Q: What does r²SCAN+rVV10 give for rhombohedral MgMn2F6(0001) surface (space group R-3) (thickness t = 15.2 Å) (remark: doubtful: the cell's symmetry or starting geometry may have kept it from a lower structure)?
A: The electron affinity is 3.95 eV.